Relaxed structures from a DFT study of the aqueous cleavage of the Si-C bond of Si(OH)2-CH2 in the ring Si(OH)2CH2(SiH2CH2) (a cluster model of SiC or SiCO) by water; 3 further explicit waters

They can include metastable forms and fragments. Learned potentials proposed many of the starting structures.

The reactants' complex (2 C, 16 H, 6 O and 2 Si atoms, singlet), relaxed in B3LYP-D4 in a continuum of water:
26
pbc="F F F"
O -0.706 -0.438 0.827
Si 0.606 -0.859 -0.09
O 0.899 0.277 -1.246
C 2.014 -1.308 1.073
Si 1.719 -3.119 0.578
C 0.521 -2.595 -0.802
O -2.951 0.173 -0.48
O -2.199 2.554 -1.588
O 0.282 2.808 -0.41
O -0.373 1.998 2.1
H -1.562 -0.259 0.342
H 0.768 1.225 -0.996
H 1.898 -1.048 2.135
H 2.992 -0.941 0.719
H 1.061 -3.912 1.648
H 2.927 -3.849 0.114
H -0.466 -3.081 -0.825
H 0.98 -2.672 -1.802
H -2.712 1.02 -0.939
H -3.148 -0.455 -1.191
H -1.297 2.717 -1.224
H -2.077 2.502 -2.548
H 0.119 2.661 0.558
H 0.86 3.582 -0.48
H 0.342 1.943 2.751
H -0.498 1.075 1.775

The products' complex (2 C, 16 H, 6 O and 2 Si atoms, singlet), relaxed in B3LYP-D4 in a continuum of water:
26
pbc="F F F"
O 0.772 0.62 0.638
Si 0.203 -0.403 -0.555
O 0.635 0.325 -1.96
C 0.969 -2.075 -0.445
Si 0.389 -3.21 0.936
C 0.44 -2.378 2.611
O -0.476 2.83 -2.088
O -1.425 -0.557 -0.411
O -2.782 1.693 -1.101
O 0.836 3.357 0.219
H 0.521 0.428 1.555
H 0.275 1.228 -2.136
H 0.801 -2.597 -1.403
H 2.061 -1.941 -0.343
H 1.256 -4.422 0.955
H -0.995 -3.674 0.644
H 0.174 -3.087 3.411
H 1.45 -1.987 2.818
H -0.387 3.472 -2.809
H 0.026 3.197 -1.314
H -1.979 0.243 -0.612
H -0.27 -1.535 2.655
H -3.1 2.212 -0.346
H -2.039 2.221 -1.48
H 0.886 2.394 0.427
H 1.757 3.646 0.135

An intermediate (2 C, 16 H, 6 O and 2 Si atoms, singlet), relaxed in B3LYP-D4 in a continuum of water:
26
pbc="F F F"
O 0.785 -1.274 0.461
Si 0.202 0.011 -0.648
O 0.765 1.113 0.582
C 1.155 -0.664 -2.184
Si 0.12 0.395 -3.329
C -0.332 1.505 -1.901
O -2.258 -0.438 2.15
O -1.414 -0.552 -0.435
O -0.08 0.671 2.937
O 1.325 -1.455 3.018
H 0.759 -2.141 0.035
H 0.625 2.032 0.312
H 1.237 -1.755 -2.309
H 2.181 -0.251 -2.138
H 0.823 1.004 -4.499
H -1.048 -0.353 -3.883
H 0.383 2.349 -1.85
H -1.351 1.923 -1.836
H -2.013 -0.522 1.189
H -3.055 0.115 2.168
H -2.06 -0.014 -0.915
H 1.202 -1.453 2.016
H 0.281 0.941 1.999
H -1.007 0.279 2.729
H 0.504 -0.146 3.158
H 2.273 -1.321 3.171

A reactant or product on its own (2 C, 10 H, 3 O and 2 Si atoms, singlet), relaxed in B3LYP-D4 in a continuum of water:
17
pbc="F F F"
C -0.643 -1.84 1.246
Si -1.437 -0.171 0.962
C -0.842 0.642 -0.626
Si 0.977 0.753 -0.905
O 1.623 1.368 0.484
O 1.672 -0.686 -1.31
O 1.406 1.659 -2.214
H -0.812 -2.502 0.381
H 0.445 -1.74 1.394
H -1.063 -2.328 2.141
H -1.15 0.73 2.112
H -2.917 -0.328 0.893
H -1.262 1.664 -0.657
H -1.278 0.095 -1.48
H 2.578 1.53 0.523
H 1.581 -1.432 -0.7
H 1.12 2.583 -2.245
